First-principles data

crystal & symmetry & case & theory & mean outward shift of the defect site's first shell of neighbours [Å] & largest shift of a host atom [Å] \\
\hline
ReSrBa$_2$O$_6$ & C2/m & neutral V$_{Ba}$, 30-atom supercell & r²SCAN & 0.224 & 0.313 \\
BaLaNO & Pmc21 & neutral N vacancy, 32-atom cell & r²SCAN & 0.181 & 0.367 \\
Mo3S3Br & R-3 & neutral Br-on-Mo antisite, 28-atom cell & r²SCAN & 0.216 & 0.786 \\
InTi$_3$S$_6$ & R$\bar{3}$ & neutral V$_{Ti}$ (site 1 of 2), 40-atom supercell & r²SCAN & 0.076 & 0.141 \\
Cu$_2$MgGeSe$_4$ & I$\bar{4}$2m & neutral Cu$_{Mg}$, 32-atom supercell & r²SCAN & -0.137 & 0.137 \\
ordered In$_{0.25}$Al$_{0.75}$P$_{0.25}$As$_{0.75}$ & Pmm2 & neutral P$_{In}$, 32-atom supercell & HSE06 & -0.081 & 0.112 \\
NiFeSr$_2$O$_6$ & Fm$\bar{3}$m & neutral V$_{Fe}$, 40-atom supercell & r²SCAN & 0.174 & 0.174 \\
ZnRu$_2$V & Fm$\bar{3}$m & neutral v$_{V}$, 32-atom supercell & r²SCAN & -0.033 & 0.033 \\
Al$_6$Ni$_5$Pt & Pmmm & neutral V$_{Ni}$ (site 1 of 3), 24-atom supercell & r²SCAN & -0.014 & 0.081 \\
ordered Hf$_{0.5}$Zr$_{0.5}$Fe$_2$ & F$\bar{4}$3m & neutral V$_{Hf}$, 24-atom supercell & r²SCAN & -0.035 & 0.271 \\
Al5As4Sb & Imm2 & neutral As vacancy (site 1 of 2), 30-atom cell & r²SCAN & -0.234 & 0.549 \\
Mg15Mn & P-6m2 & neutral Mg vacancy (site 2 of 5), 48-atom cell & PBEsol & -0.039 & 0.059 \\
ZnLa$_3$O & Imma & neutral V$_{Zn}$, 30-atom supercell & r²SCAN & -0.039 & 0.516 \\
Bi$_2$La$_3$Te & P$\bar{3}$m1 & neutral V$_{Te}$, 24-atom supercell & r²SCAN & -0.004 & 0.042 \\
Ag$_3$Au$_{13}$ & Amm2 & neutral V$_{Ag}$ (next to 2 Ag and 10 Au), 32-atom supercell & r²SCAN & -0.047 & 0.076 \\
MoNb$_3$N$_4$ & P$\bar{6}$m2 & neutral V$_{N}$ (next to 6 Nb), 32-atom supercell & r²SCAN & -0.018 & 0.042 \\